According to hybrid DFT (HSE06), Be2Si2As3P in C2 (remark: doubtful: it includes the strain energy of another functional's geometry) has an energy of mixing from BeSiP2 and BeSiAs2 in the I-42d structure of 4.235 meV/atom.